Simulation summary

Q: What does r2SCAN meta-GGA give for an ordered alloy with C on 1 of 8 Ga sites in GaAs (gallium arsenide) in F-43m (cell formula Ga7CAs8, SG F-43m, charge 0, shear plane (111), shear direction [11-2], other σij = 0)?
A: The d(Ga–As) of the most stretched bond at shear strain γ = 17.5% is 2.521 angstrom, the d(Ga–As) of the most stretched bond at shear strain γ = 21% is 2.537 angstrom, the d(Ga–As) of the most stretched bond at shear strain γ = 24.5% is 2.561 angstrom, the d(Ga–As) of the most stretched bond at shear strain γ = 28% is 2.598 angstrom, the d(Ga–As) of the most stretched bond at shear strain γ = 31.5% is 2.647 angstrom and the d(Ga–As) of the most stretched bond at shear strain γ = 35% is 2.720 angstrom.